Calculated properties

| crystal | symmetry | method | elastic shear modulus [GPa] | Young's modulus E [GPa] | observed |
|---|---|---|---|---|---|
| YZrPt2 | Amm2 | r2SCAN meta-GGA | 35.9 | 99.3 | - |
| scheelite-type YVO4 | - | r2SCAN meta-GGA | 64 | 170 | YVO4 (I41/amd): Young's modulus 133 GPa |